First-principles data

Calculations on the Bi–vacancy pair in germanium-I (at the measured lattice, charge 0, spin 1/2, about Cs symmetry, nucleus: Bi with 3 Ge at 2.76 to 2.77 Å, part of the defect, 3.28 Å from the atom with the most spin) with HSE06 (remark: probably depends on the cell's size; sensitive to the k-mesh) yield a net spin on the atom (in its Voronoi cell) of -0.002 electrons, a net p spin on the atom (in its PAW sphere) of -0.013 electrons and a net d spin on the atom (in its PAW sphere) of 0.006 electrons.
With TASK on r2SCAN geometries, we obtain for c-Si (Fd-3m) at a substitutional Cd doping level of 3.9×10²⁰ cm⁻³ (atomic fraction 0.781%) (neutral dopants in a periodic supercell, undoped r2SCAN lattice parameters, without SOC) (remark: not checked against measurements; its carriers are neither clearly free nor bound; the valence band edge is ill-defined) a calculated mean energy of the minority-spin impurity band in the gap (above the valence band edge) of 0.31 eV, a calculated bottom of the minority-spin impurity band in the gap (above the valence band edge) of 0.17 eV, a calculated top of the minority-spin impurity band in the gap (above the valence band edge) of 0.48 eV, a filling of the minority-spin impurity band in the gap of 12 %, a share on Cd of the minority-spin impurity band in the gap of 18 % and a share on Cd's neighbors of the minority-spin impurity band in the gap of 29 %.
With optB86b-vdW on r2SCAN geometries, we obtain for an Al substitutional in gold (Au) in No. 225 (remark: not checked against measurements) a solution energy (against bulk Al) of -0.91 eV.
Calculations on the reaction Ge-Ge + HF → Ge-F + H-Ge of one molecule with one Ge-Ge bond in a-GeSe (one 2.62 Å Ge–Ge bond picked for a low transition state, attacked Ge bonded to 2 Se and 2 Ge, leaving Ge bonded to 1 Se and 2 Ge at 81° and 101° to the bond) with rev-vdW-DF2 on r2SCAN+rVV10 geometries (remark: barely checked against measurements; a learned potential made the glass; other bonds change too; probably about 0.2 eV too low, to judge by coupled cluster on molecules) yield a transition-state energy (relative to the free gas and the empty glass) of 0.95 eV and an activation barrier (from the molecule's lowest state beside the bond) of 0.66 eV.
Calculations on dissolved Zn in HfC in Fm-3m (rich limits set by the pure elements or spontaneous vacancies, ignoring other compounds) with PBEsol on r2SCAN geometries (remark: the same calculation in r2SCAN missed its lab check) yield an equilibrium activation energy of diffusion by Hf vacancies, from its most stable site (Hf-rich) of 14.56 eV, an equilibrium activation energy of diffusion by C vacancies, from its most stable site (Hf-rich) of 3.56 eV, an equilibrium activation energy of diffusion by Hf vacancies, from its most stable site (C-rich) of 10.91 eV and an equilibrium activation energy of diffusion by C vacancies, from its most stable site (C-rich) of 4.78 eV.
Calculations on the band of the bend of PH bonded to Ga, In and P (the higher in wavenumber of 2 such; one mode per cell) at the reacting site before the step Zn(CH3)2(g) + H* → ZnCH3* + CH4(g) (at a surface P atom; with one H on each dimer) on H-covered In0.5Ga0.5P(001)-2×2 (1.3 nm² cell) with rev-vdW-DF2 (remark: not checked against measurements) yield an infrared intensity (per cell, field normal to the surface) of 0.1 km/mol.
Calculations on Mg on Ga's site next to Mn on Ga's site in wurtzite GaN in P63mc (charge +1, spin 1, about Cs symmetry, nucleus: Mn with 4 N at 1.76 to 1.82 Å, part of the defect and with the most spin) with r2SCAN on HSE06 geometries (remark: not checked against measurements) yield a quadrupole coupling eQVzz/h of ⁵⁵Mn of 8.28 MHz.
With G0W0@ωB97X-D3(BJ)//ωB97X-D3(BJ), we obtain for gaseous Ir(CO)(PF3) (name: carbonyl(trifluorophosphine)iridium) (remark: not checked against measurements) a binding energy of occupied level 1 (counted from the highest, with levels of like energy grouped) of 8.1 eV, a binding energy of occupied level 2 (counted from the highest, with levels of like energy grouped) of 8.6 eV, a binding energy of occupied level 3 (counted from the highest, with levels of like energy grouped) of 8.9 eV, a binding energy of occupied level 4 (counted from the highest, with levels of like energy grouped) of 9.0 eV, a binding energy of occupied level 5 (counted from the highest, with levels of like energy grouped) of 9.5 eV and a binding energy of occupied level 6 (counted from the highest, with levels of like energy grouped) of 10.0 eV.
With r2SCAN with semicore states, we obtain for an O atom (bonded to 4 Zn at 1.91 to 2.07 Å) in amorphous indium-zinc oxide (1:2 In:Zn) (quenched sample no. 6, free of defects) (remark: such values missed their lab check; a learned potential made the glass) a quadrupole coupling C_Q of ¹⁷O of 2.03 MHz.
With r2SCAN+rVV10//rev-vdW-DF2, we obtain for CH3OH* on Rh(211) with C5H5 preadsorbed at 1.7 nm⁻² (1.78 nm² of surface per periodic cell) (remark: the same calculation in rev-vdW-DF2 missed its lab check on clean surfaces; the search may have missed a lower arrangement of the layer; the slab's lower magnetic state isn't used; the clean surface's cell may differ in width) a change in adsorption energy from the clean surface (positive if weaker) of 0.12 eV.
With RPBE, we obtain for Be at the coincidence interface of Cu(111) with Ru(0001) (one solute atom per 0.72 nm², matched at 13:12 surface cells, rotated by 16.1°, Ru strained by -2.7% and -2.7%) (remark: the same calculation in r2SCAN missed its lab check; an idealized interface, with no sites tried inside the Ru; the conductor would break within itself first) a Rice-Wang change in the work of separation per solute atom (negative if embrittling) (solute on the Cu fracture surface) of 0.25 eV.
Calculations on the etch step (*O)SiF3 + F(g) → *O• + SiF4(g) (F• breaking the last Si-O back bond, from the Si side; once the site has reacted with 2 HF) on amorphous SiO2 with 4.1 F per nm² (at a site where one Si atom starts bonded to F at 1.56, F at 1.57, F at 1.57, O at 1.60 Å, 1.45 nm² cell) with HSE06-D3(BJ)//r2SCAN+rVV10 with a ωB97M-V cluster correction (remark: not checked against measurements; one patch of a glass that a learned potential made; one site of one small amorphous model; the surface is metastable, as it has a lower form) yield an adsorption energy before reaction (negative if bound) of -0.04 eV, a reaction energy (from the separated reactants to the separated products) of -0.34 eV, a reaction energy (from the separated reactants to the adsorbed products, before desorption) of -0.79 eV and a desorption energy of the gaseous product of 0.45 eV.